{"formula": "bare monoclinic HfO2(001)", "case": "surface Hf atom (bonded to 6 O; 0.9 Å below the adsorbate-free surface's top heavy atom) beside reacted HCl (split into Cl (on Hf) and H (on O)), coverage 0.95 per nm²", "xc": "r²SCAN ΔSCF on r²SCAN+rVV10 geometries", "remark": "its lab check passed, but had no case like this; the surface is metastable, as it has a lower form; other products may be lower; less sure for a transition metal in a compound", "Hf 4f7/2 core-level shift with respect to the substrate line [eV]": 0.04, "initial-state contribution to the Hf 4f7/2 core-level shift relative to the substrate peak [eV]": -0.15, "final-state relaxation term in BE(Hf 4f7/2) − BE(substrate Hf 4f7/2) [eV]": 0.19}